Computed values

r2SCAN gives Pca2₁ Hf₀.₅Zr₀.₅O₂ with 12.5% Tb on cation sites, compensated by vacancies on 3.12% of O sites (mechanically free, single Hf₁₄Zr₁₄Tb₄O₆₂ SQS, monodomain, long axis as 1, polarization as 3, sign of P taken from the fluorite reference) (remark: not checked against measurements; functionals disagree widely) an e33 of -0.62 C/m2.

ωB97X-D3(BJ) gives the gas-phase reaction SiCl(CH3)3 + Si(OH)3(Si(OH)3) → Si(CH3)3(Si(OH)3) + SiCl(OH)3 (second reactant: a molecular model of an oxygen vacancy, which is an Si-Si bond; surface modeled: silica) a R_Si–Cl (reacting bond in reactant 1) of 2.08 Å, a Mayer bond order (MBO) of the reactive Si–Cl bond in the first reactant of 1.09, a Hirshfeld charge of Si in the first reactant of 0.39 e, a Si-Si bond length (reacting bond, second reactant) of 2.32 Å, a Mayer bond order for the Si-Si bond of the second reactant that undergoes reaction of 0.88 and a reaction-site Si charge in the second reactant from Hirshfeld population analysis of 0.42 e.

r2SCAN predicts that selenium-doped InP (F-43m) with a dopant concentration of 7.3×10²⁰ atoms/cm³ (3.7% of the phosphorus replaced) (periodically arranged neutral dopants, cell fixed to the undoped r2SCAN+rVV10 one) (remark: the same calculation in HSE06 missed its lab check) has a relative change in optical effective mass due to spin-orbit coupling for the undoped host with rigid bands at the same electron density of 1 %.

HSE06 predicts that a Si dangling bond (backed by three Si, a model of the Pb1 centre) near the interface of SiO₂ on (001)-oriented Si (structure model 3) (located in Si, interface 1 at a distance of 1.1 Å) (remark: one site in one model; this method failed its lab check) has an E_t − E_v (0/-1), a-SiO₂ of 4.50 eV and a separation between the amorphous SiO₂ conduction-band edge and the 0/-1 trap level, E_C − E_t of 2.97 eV.

HSE06 on r²SCAN geometries predicts that the O atom (of those within 4 Å) whose 1s level changes most at an O vacancy holding one H (charge -1; with two electrons trapped on metals) in amorphous In-Ga-Zn oxide (In:Ga:Zn = 2:3:1) (remark: such values missed their lab check; a learned potential made the glass; most sites may ionize in a larger cell; some sites include a lasting rearrangement of the glass; most sites are probably less stable than at charge +1) has a mean absolute ¹⁷O NQCC (C_Q) of 6 oxygen sites of 4.54 MHz, a smallest absolute ¹⁷O NQCC (C_Q) of 6 oxygen sites of 3.04 MHz, a ¹⁷O NMR quadrupolar coupling magnitude abs(C_Q), highest of 6 sites of 6.02 MHz and a standard deviation (1σ) of the magnitude of the ¹⁷O quadrupolar coupling constant C_Q over 6 sites of 1.26 MHz.

ωB97M-V//ωB97X-D3(BJ) predicts that the gas-phase dissociation PCl2(NHMe)⁻ (in loosely held pieces) → PCl(NHMe)⁻ + Cl (remark: not checked against measurements) has an energy of dissociation at 0 K of 3.30 eV.

transition-state theory on r²SCAN+rVV10 with PBEsol's prefactor predicts that a single Cu adatom at a B step (with a triangular microfacet), with Co in every second site of its edge, of Cu(111) (remark: this method missed its lab check on barriers; the added element's arrangement is assumed; only a scale, as the barrier is under 3 kT) has an adatom jump rate per path on the terrace at 25 °C of 1.5e+11 s⁻¹, an adatom jump rate per path on the terrace at 100 °C of 2.6e+11 s⁻¹, an adatom jump rate per path on the terrace at 250 °C of 4.7e+11 s⁻¹ and an adatom jump rate per path on the terrace at 400 °C of 6.5e+11 s⁻¹.

r²SCAN + a Boltzmann size-effect model predicts that cubic PdIn (Pm3̄m) (monocrystalline with (111) top facet, current flow in the plane of that facet and normal to [101̄], zero surface specularity) (remark: not checked against measurements; its bulk resistivity comes from a calculation that missed its lab check) has a resistivity at 295 K for a film thickness of 5 nm of 19.3 μΩ·cm, a resistivity at 295 K for a film thickness of 10 nm of 14.7 μΩ·cm and a resistivity at 295 K for a film thickness of 20 nm of 12.3 μΩ·cm.

unimolecular rate theory on ωB97M(2)//PBE0-D3(BJ) predicts that gaseous Rh(MeCp)(chd) (10 Pa in 100 Pa of N2, chd: 1,3-cyclohexadiene) (remark: the same calculation in ωB97M-V missed its lab check on main-group rates; faster routes may be missing; the fastest channel needs a change of spin, so may be far slower) has a log k upper limit (base 10, k in s⁻¹) for total one-step unimolecular decomposition at 100 °C of -31.8, a log k upper limit (base 10, k in s⁻¹) for total one-step unimolecular decomposition at 200 °C of -20.7, a log k upper limit (base 10, k in s⁻¹) for total one-step unimolecular decomposition at 300 °C of -13.4, a log k upper limit (base 10, k in s⁻¹) for total one-step unimolecular decomposition at 400 °C of -8.4 and a temperature giving an upper bound of 0.01 s⁻¹ on the total first-order rate constant for one-step unimolecular decomposition of 590 °C.

PBEsol on r²SCAN+rVV10 geometries gives rutile TiO₂–GeO₂ with (001) superlattice ordering (3/1 periodicity in cation planes, stress-free lattice of Amm2 symmetry, a ≤ b taken along the ideal rutile axes) (remark: this method missed its lab check) an electronic contribution to the permittivity along a of 6.40, a b-axis optical permittivity of 6.40 and an optical permittivity ε_∞ along c of 7.62.

LAK on r²SCAN geometries gives an In atom (neighbours O at 2.03, 2.08, 2.13, 2.18 and 2.30 Å; nearest metal Ga at 2.95 Å; 4.71 Å from the defect) at an O vacancy (charge +1; the missing O was bonded to 1 In, 1 Ga and 1 Zn; nearest metals Ga at 1.7 Å, In at 2.0 Å, Zn at 2.3 Å, In at 3.2 Å and Zn at 3.4 Å) in In-Ga-Zn oxide (amorphous, 4:2:3 metal atomic ratio) (remark: not checked against measurements; a learned potential made the glass; the isotropic part lacks core polarization; this form is never the stable one in HSE06) a ¹¹⁵In Fermi contact hyperfine coupling of 27.6 MHz, a smallest-magnitude principal value of the ¹¹⁵In hyperfine tensor of 24.2 MHz, a ¹¹⁵In hyperfine coupling tensor principal component (intermediate in magnitude) of 24.7 MHz and an A_max(¹¹⁵In) (hyperfine principal value of largest magnitude) of 33.8 MHz.

ωB97M-V/SMD//B3LYP-D4 predicts that the first transition state in the aqueous cleavage of the Si-C bond of Si(OH)3-C(SiH3)3 (a cluster model of SiC or SiCO) by acid hydrolysis with H3O⁺ (3 further explicit waters, etchant at 1 mol/L, associative path; at this point: Si-O forms) has a Si-C Wiberg bond order (bond to the leaving group) of 0.73, an IAO partial charge of the central Si of 1.80 e, a q_IAO(leaving C) of -1.44 e and a forming-bond Si–O Wiberg index of 0.20.